Computed values

rock salt indium mononitride; LDA; calculated bandgap energy: 0.27 eV [experiment: InN (wurtzite, P63mc): band gap = 0.7 eV (298 K, approximate)]